DFT results

When GaZnON (Pmc21, no. 26) is calculated with DFT (r2SCAN), the largest linear electro-optic coefficient is 4.05 pm/V, the maximum electro-optic figure of merit n³r is 46.6 pm/V and the largest electro-optic n³r normalised to the permittivity along the field is 4.33 pm/V.
When cubic BiAuCa is calculated with HSE06 + SOC, the intrinsic σ/τ at 300 K is 57 ×10¹⁸ per Ω m s, the intrinsic σ/τ at 600 K is 58 ×10¹⁸ per Ω m s and the intrinsic σ/τ at 900 K is 61 ×10¹⁸ per Ω m s.
In the lab, DyCl3 (C2/m) shows a density of 3.67 g/cm³ (273 K). When PuBr3-type dysprosium chloride is calculated with r²SCAN+rVV10 (remark: 4f levels left out), the E_hull is 0.0 meV atom⁻¹ and the mass density is 4.76 g/cm3.
When antifluorite sodium selenide is calculated with r²SCAN+rVV10, the Na root mean square displacement (1D RMSD) at 298 K is 0.137 Å and the Se root mean square displacement (1D RMSD) at 298 K is 0.114 Å.